ωB97X-D3(BJ) gives gaseous IrCp(CO)(thf) (name: carbonyl(cyclopentadienyl)(tetrahydrofuran)iridium) a Hirshfeld charge q(Ir) of 0.01 e, a Hirshfeld charge of the cyclopentadienyl ligand of -0.07 e, a q_Hirshfeld(CO) of -0.18 e and a Hirshfeld charge on the tetrahydrofuran ligand of 0.23 e.